Calculated properties

LAK run on cubic Laves phase YRh2 finished: DOS within ~0.4 eV of EF = 0.638 states/eV per atom
PBE run on Sn2Ge4Se3Te3 (Cm), (010) surface, 6.3 Å film finished: ionization potential = 4.65 eV
PBE+D3(BJ) run on LiCl (P6_3mc, hexagonal), (10-10) surface, film thickness 13.6 Å finished: E_vac − E_CBM = 1.92 eV
PBE run on Pd6Te5Se (R32, rhombohedral) finished: DOS within ~0.4 eV of EF = 0.530 states/eV per atom
PBEsol run on CoCu2 (C2/m, monoclinic), (110) surface, film thickness 7.1 Å finished: vacuum work function = 4.32 eV
r2SCAN run on Sc2In2AlN5 (R3m, rhombohedral) finished: mean atomic volume = 11.3 Å³ per atom
PBE run on Bi2O2Se (I4/mmm, tetragonal), (101) surface, film thickness 7.5 Å finished: E_vac − E_CBM = 3.05 eV
revPBE run on HfSnZr2O8, two-dimensional (2D) nanosheet (remark: doubtful: it includes the strain energy of another functional's geometry) finished: formation energy = -2.58 eV per atom
PET-OMat-S (machine-learned potential) run on CeIr2Si2 (P4/nmm, tetragonal), neutral silicon vacancy (5-fold site), 30-atom cell, chemical potentials of the pure elements finished: ΔEf = 3.68 eV
PBEsol run on γ′-TaCo3 finished: DOS within ~0.2 eV of EF = 0.980 states/eV per atom, ⟨vF⟩ = 2.584 10⁵ m/s
r2SCAN run on Nb2TiMoN4 (P-3m1, trigonal), tungsten on the titanium site, substitution level 1/4 finished: DOS within ~0.4 eV of EF = 0.392 states/eV per atom
PET-OMat-S (machine-learned potential) run on KFeCl4 (P2_1/c, monoclinic), neutral chlorine vacancy (site 2 of 4), 24-atom cell, chemical potentials of the pure elements finished: ΔEf = 1.47 eV
PBE run on Sr2RuPbO6 (C2/m) finished: mean atomic volume = 13.7 Å³ per atom
LDA run on FeB-type HfSi, (100) surface, film thickness 6.8 Å finished: DOS within ~0.2 eV of EF = 0.459 states/eV per atom
PBEsol run on K2TaNbO6 (P4/mmm), Zr substituting for Ta, 1 in 4 finished: lattice parameter along the a axis = 4.009 Å, length of lattice vector c = 8.021 Å, average bond length at the dopant site (6 nearest neighbors) = 2.076 Å, relative change in volume per atom = 1.762 %
HSE06 run on AlBP2 (P3m1, trigonal), silicon on the boron site (site 3 of 3), substitution level 1/9 finished: computed max. energy gap near EF = 0.871 eV, computed energy of the lowest unoccupied state relative to the highest occupied state = 0.000 eV